potassium cyanide (KCN) (No. 160) (at 5 GPa) was studied in TM, where its theoretical lowest direct band-gap energy E_dir equals 5.712 eV.

Within DD-RSH-CAM, BaTiO3 (Amm2) is found to have a theoretical lowest direct band-gap energy E_dir of 5.316 eV. Measurements on BaTiO3 (tetragonal, P4mm) find a smallest direct gap of 3.13 eV (single crystal, 298 K, from k^2 extrapolation, optical absorption edge).